DFT results

r2SCAN run on Ca8LaPt6 [R-3] finished: colour CIELAB (L*) = 64, colour CIELAB (a*) = 15, colour CIELAB (b*) = -12, colour CIELAB (C*) = 20
r2SCAN run on TiTa3In2C2 [P3m1] finished: colour CIELAB (L*) = 73, colour CIELAB (a*) = 2, colour CIELAB (b*) = -3, colour CIELAB (C*) = 3
r2SCAN run on La3Ir2Si2 [Cmcm] finished: colour CIELAB (L*) = 73, colour CIELAB (a*) = 2, colour CIELAB (b*) = -1, colour CIELAB (C*) = 2
r2SCAN run on SrPt2Sn2 [P2_1/m] finished: colour CIELAB (L*) = 84, colour CIELAB (a*) = -1, colour CIELAB (b*) = 11, colour CIELAB (C*) = 11
r2SCAN run on YMgPtAg [F-43m] finished: colour CIELAB (L*) = 79, colour CIELAB (a*) = 5, colour CIELAB (b*) = 26, colour CIELAB (C*) = 26
r2SCAN run on ScRhBi [F-43m] finished: colour CIELAB (L*) = 71, colour CIELAB (a*) = -3, colour CIELAB (b*) = -3, colour CIELAB (C*) = 4
r2SCAN run on V2RuB2 [P4/mbm] finished: colour CIELAB (L*) = 78, colour CIELAB (a*) = 1, colour CIELAB (b*) = -4, colour CIELAB (C*) = 4
r2SCAN run on Sc5MgIr6 [Immm] finished: colour CIELAB (L*) = 80, colour CIELAB (a*) = 0.00, colour CIELAB (b*) = 23, colour CIELAB (C*) = 23
r2SCAN run on AgIn2GaSn [P4/nmm] finished: colour CIELAB (L*) = 94, colour CIELAB (a*) = 2, colour CIELAB (b*) = 0.00, colour CIELAB (C*) = 2
r2SCAN run on Sr2Rh2Si [C2/c] finished: colour CIELAB (L*) = 76, colour CIELAB (a*) = 0.00, colour CIELAB (b*) = 5, colour CIELAB (C*) = 5
r2SCAN run on La2RhIr [P2_1/m] finished: colour CIELAB (L*) = 81, colour CIELAB (a*) = -2, colour CIELAB (b*) = 2, colour CIELAB (C*) = 3
r2SCAN run on La2NiGa3 [Fmmm] finished: colour CIELAB (L*) = 73, colour CIELAB (a*) = -1, colour CIELAB (b*) = -3, colour CIELAB (C*) = 3
r2SCAN+rVV10 run on La4RhPtTe2 [P2/m] finished: colour CIELAB (L*) = 64, colour CIELAB (a*) = -4, colour CIELAB (b*) = -9, colour CIELAB (C*) = 10
r2SCAN run on Y2ScCu [Pnma] finished: colour CIELAB (L*) = 79, colour CIELAB (a*) = -1, colour CIELAB (b*) = 4, colour CIELAB (C*) = 4
r2SCAN run on Sr2AgAu6Al [C2/m] finished: colour CIELAB (L*) = 83, colour CIELAB (a*) = -1, colour CIELAB (b*) = 2, colour CIELAB (C*) = 3
r2SCAN run on Mo2Ni5Ir2 [P-1] finished: colour CIELAB (L*) = 85, colour CIELAB (a*) = 0.00, colour CIELAB (b*) = -1, colour CIELAB (C*) = 1